First-principles data

Sr3Sb2O8 in R-3m, ε_biax = -2% in the (0001) plane by GLLB-SC -> calculated lowest direct band-gap energy E_dir 5.497 eV
TlGeBiI6 in P312, cell parameters taken from CsGeBiI6 by B1WC -> calculated lowest direct band-gap energy E_dir 2.869 eV
ordered BaHf0.5Zr0.5F6 in C222 by PBE0-1/3 -> calculated lowest direct band-gap energy E_dir 10.66 eV
BaNaBiS3 in P21/m by HSE06 -> calculated lowest direct band-gap energy E_dir 2.018 eV